product-side complex on the gas-phase ligand-exchange pathway from Ga(CH₃)₃ + SiF₄ to Ga(CH₃)₂F + SiF₃CH₃, singlet
functional: ωB97X-D3(BJ)
Si-C bond distance (bond that forms during the reaction): 1.82 angstrom
MBO of the Si–C bond that forms in the reaction: 1.20

intermediate in the aqueous cleavage of the Si-C bond of SiF3-CH2CH2SiH3 (a cluster model of SiC or SiCO) by acid hydrolysis with H3O⁺, 3 further explicit waters, etchant at 1 mol/L, associative path; at this point: adduct
functional: B3LYP-D4/C-PCM
length of the Si–C bond to the leaving group: 1.860 angstrom
new-bond length d(Si–O): 2.011 angstrom
∠(new bond, bond to LG): 92 °

gas-phase reaction Mo(MeCp)(CO)(NO) + Si(CH3)(OSiH3)3 → Mo(Si(OSiH3)3)(MeCp)(CH3)(CO)(NO), second reactant: a molecular model of a methyl; surface modeled: a low-k organosilicate
functional: ωB97X-D3(BJ)
remark: the path may end in a higher isomer of the product
r(Si···C) in the product (cleaved bond): 4.42 angstrom
Si–C Mayer bond order in the product (broken bond): 0.00
Mo-Si distance in the product (new bond): 2.48 angstrom
Mayer's bond order for the new molybdenum-silicon bond in the reaction product: 0.85
Mo-C distance in the product (new bond): 2.24 angstrom
Mayer's bond order for the new molybdenum-carbon bond in the reaction product: 1.00

the transition state of the gas-phase reaction Ru(dmpd)2 + SiH(NH2)3 → RuH(dmpd) + Si(NH2)3(CH(C(CH2)(CH3))2), singlet path; second reactant: a molecular model of a hydride on nitride; surface modeled: silicon nitride; dmpd: 2,4-dimethylpentadienyl
functional: ωB97X-D3(BJ)
remark: another of the model's groups binds in the highest saddle, which may lie too low
interatomic distance R(Si-C) of the incipient bond: 2.58 angstrom
Mayer bond order of the incipient Si···C bond: 0.26